Simulation summary

r2SCAN run on amorphous In2O3 (a-In2O3), O atom (bonded to 4 In; 2.96 Å from the defect) at interstitial H (charge +1; as a hydroxyl; nearest metals In at 2.4 Å, In at 2.4 Å, In at 2.8 Å, In at 2.9 Å and In at 3.3 Å) (remark: not checked against measurements; a learned potential made the glass; without the cell's charged background, about 0.2 eV higher per unit of positive charge; with the core hole its sign may differ) finished: initial-state O 1s binding energy relative to the average for oxygen in the defect-free film = -0.14 eV, initial-state O 1s core-level binding energy shift relative to the same atom in the defect-free structure = 0.11 eV
r2SCAN run on amorphous oxide with a metal composition of In:Ga:Zn = 3:1:2, O atom (bonded to 1 In, 1 Ga and 1 Zn; 3.04 Å from the defect) at an O vacancy (charge 0; the missing O was bonded to 2 In, 1 Ga and 1 Zn; nearest metals In at 1.5 Å, In at 1.7 Å, Ga at 2.3 Å, Zn at 2.9 Å and Ga at 3.4 Å) (remark: not checked against measurements; a learned potential made the glass; includes a lasting rearrangement of the glass; with the core hole its sign may differ) finished: initial-state O 1s binding energy relative to the average for oxygen in the defect-free film = 0.00 eV, initial-state O 1s core-level binding energy shift relative to the same atom in the defect-free structure = 0.04 eV